Task: estimate the rev-vdW-DF2 result for the band of the bend of GeH bonded to three Si (2 modes per cell) at the reacting site before the step H* + H* → H2(g) (at two bonded surface atoms (Si-H and Ge-H)) on (110)-oriented Si with H surface termination (in-plane cell area of 1.3 nm²).
Answer: harmonic vibrational frequency (intensity-weighted average) 561 cm^-1